Within r²SCAN+rVV10, In,Nb co-doped antipolar orthorhombic Pbca HfO2 with 12.5% In and 12.5% Nb on the cation sites (stress-free, Hf24In4Nb4O64 SQS supercell, one configuration) is found to have an ECN of In of 6.7, a d_mean(In), bond length of 2.199 Å, an ECN of Hf of 6.8, a d_mean(Hf), bond length of 2.132 Å, an ECN of Nb of 6.6 and a d_mean(Nb), bond length of 2.047 Å.
Within r²SCAN+rVV10, tetragonal (P42/nmc) ZrO2 with In on 3.12% of the cation sites and Ta on 3.12% of the cation sites (stress-free, one quasi-random Zr30InTaO64 cell) is found to have an ECN of In of 6.0, a d_mean(In), bond length of 2.180 Å, an ECN of Zr of 6.6, a d_mean(Zr), bond length of 2.153 Å, an ECN of Ta of 4.6 and a d_mean(Ta), bond length of 1.948 Å.
HfO2:In (6.25 cat%) in the monoclinic P21/c phase with compensating V_O on 1.56% of sites (Hf30In2O63 SQS supercell, one configuration, matched to the polar phase's (001) plane at +2% biaxial strain, own lowest-energy orientation) was studied in r²SCAN+rVV10, where its ECN of In equals 6.0, its d_mean(In), bond length equals 2.164 Å, its ECN of Hf equals 6.6, its d_mean(Hf), bond length equals 2.122 Å, its ECN of O equals 3.4 and its d_mean(O), bond length equals 2.126 Å.
HfO2:In (6.25 cat%) in the monoclinic P21/c phase with compensating V_O on 1.56% of sites (stress-free, Hf30In2O63 SQS supercell, one configuration) was studied in r²SCAN+rVV10, where its ECN of In equals 6.1, its d_mean(In), bond length equals 2.168 Å, its ECN of Hf equals 6.7, its d_mean(Hf), bond length equals 2.124 Å, its ECN of O equals 3.4 and its d_mean(O), bond length equals 2.127 Å.
Within r²SCAN+rVV10, In,Nb co-doped antipolar orthorhombic Pbca HfO2 with 6.25% In and 6.25% Nb on the cation sites (stress-free, Hf28In2Nb2O64 SQS supercell, one configuration) is found to have an ECN of In of 6.8, a d_mean(In), bond length of 2.202 Å, an ECN of Hf of 6.8, a d_mean(Hf), bond length of 2.133 Å, an ECN of Nb of 6.7 and a d_mean(Nb), bond length of 2.052 Å.
non-polar orthorhombic (Pbcn) ZrO2 with In on 12.5% of the cation sites and Ta on 12.5% of the cation sites (stress-free, one quasi-random Zr24In4Ta4O64 cell) was studied in r²SCAN+rVV10, where its ECN of In equals 5.8, its d_mean(In), bond length equals 2.152 Å, its ECN of Zr equals 5.7, its d_mean(Zr), bond length equals 2.093 Å, its ECN of Ta equals 5.6 and its d_mean(Ta), bond length equals 1.980 Å.
Within r²SCAN+rVV10, In/Sb co-substituted anatase TiO2 with 4 In and 4 Sb on the Ti sublattice per 8 f.u. (most stable of the configurations tested, unstressed I-4m2 structure) (remark: not checked against measurements) is found to have an ECoN(In) of 5.6, a maximum displacement of indium atoms from their ideal sites of 0.00 Å and a maximum displacement of oxygen atoms from their ideal sites of 0.24 Å.
Within r²SCAN+rVV10, (In + Ta)-doped rutile TiO2 (8-f.u. cell, Ti sites substituted with 1 In and 1 Ta) (lowest in energy of the arrangements tried, cell shape and volume relaxed, space group P1) (remark: not checked against measurements; functionals give different space groups) is found to have an ECoN(In) of 6, a maximum displacement of indium atoms from their ideal sites of 0.01 Å, an average bond length at the Ta sites of 1.979 Å, a d_min of Ta bonds of 1.953 Å, an ECoN(Ta) of 6 and a maximum displacement of tantalum atoms from their ideal sites of 0.06 Å.
Within r²SCAN+rVV10, vacancy-compensated In-doped Hf0.5Zr0.5O2 in the antipolar Pbca structure, 12.5% In on cation sites, 3.12% V_O on O sites (stress-free, Hf14Zr14In4O62 SQS supercell, one configuration) is found to have an ECN of In of 6.0, a d_mean(In), bond length of 2.175 Å, an ECN of Hf of 6.6, a d_mean(Hf), bond length of 2.122 Å, an ECN of Zr of 6.7 and a d_mean(Zr), bond length of 2.146 Å.
Within r²SCAN+rVV10, In/Sb co-substituted anatase TiO2 with 1 In and 1 Sb on the Ti sublattice per 8 f.u. (lowest in energy of the arrangements tried, cell shape and volume relaxed, space group P1) (remark: not checked against measurements) is found to have an ECoN(In) of 5.9, a maximum displacement of indium atoms from their ideal sites of 0.04 Å, an average bond length at the Sb sites of 1.974 Å, a d_min of Sb bonds of 1.958 Å, an ECoN(Sb) of 6 and a maximum displacement of antimony atoms from their ideal sites of 0.06 Å.
rutile TiO2 with 2 In for Ti and 2 Cl for O in 8 formula units (lowest arrangement found, stress-free, space group Imma) was studied in r²SCAN+rVV10 (remark: not checked against measurements), where its ECoN(In) equals 5.5, its maximum displacement of indium atoms from their ideal sites equals 0.00 Å, its maximum displacement of oxygen atoms from their ideal sites equals 0.27 Å and its maximum displacement of chlorine atoms from their ideal sites equals 0.17 Å.
Within r²SCAN+rVV10, In/Ta co-substituted Pca2₁ Hf0.5Zr0.5O2 (In on 12.5% of cation sites, Ta on 12.5% of cation sites) (stress-free, Hf12Zr12In4Ta4O64 SQS supercell, one configuration) is found to have an ECN of In of 6.5, a d_mean(In), bond length of 2.192 Å, an ECN of Hf of 6.7, a d_mean(Hf), bond length of 2.131 Å, an ECN of Zr of 6.7 and a d_mean(Zr), bond length of 2.142 Å.